Simulation summary

We ran r²SCAN on Si3P2 [#74] and found that its calculated E_g (direct) is 1.05 eV.
We ran HSE06 on YGaTeO6 [P312] and found that its calculated E_g (direct) is 5.60 eV, its crystallographic density D_x is 5.78 g/cm3 and its energy relative to competing phases is -23 meV per atom.
When In2Sn17 [#1] is calculated with r²SCAN, the calculated E_g (direct) is 0.82 eV.
Measurements on CdO (Fm-3m) find a smallest direct gap of 2.22 eV (polycrystal, optical, degenerate n-type, annealed at 800 C, Burstein-shifted, photocurrent spectroscopy). Measurements on CdO (cubic, Fm-3m) find a density of 8150 kg/m³ (298 K). We ran HSE06 on CdO [P42/mnm] and found that its calculated E_g (direct) is 1.10 eV, its crystallographic density D_x is 6.25 g/cm3 and its energy relative to competing phases is 35 meV per atom.